{"formula": "C8H6S2", "sg": "P21/c", "xc": "r2SCAN+rVV10", "formation energy from the elements [eV/atom]": 0.02}
{"formula": "Hf2ZrV3N6", "sg": "P-62m", "xc": "PBEsol", "formation energy from the elements [eV/atom]": -1.34}